When the Ag-Cu compound Ag2Cu5 in R-3m, no. 166 is calculated with SevenNet-l3i5 (machine-learned potential), the average volume per atom is 13.7 Å³/atom. We ran PET-OMat-S (machine-learned potential) on the Ni-Sn-Cu-In compound Ni2SnCuIn2 in P-6m2, no. 187 and found that its average volume per atom is 17.7 Å³/atom.